DFT results

* dried amorphous SiO2 with strained, exposed Si sites, 1.4 free OH/nm² and adsorbed CH4, coverage 0.69 per nm², intact: r2SCAN+rVV10 (remark: this method missed its lab check; one small patch, and a learned potential made the glass; the surface is metastable, as it has a lower form) adsorption energy, negative when adsorption is favourable -0.26 eV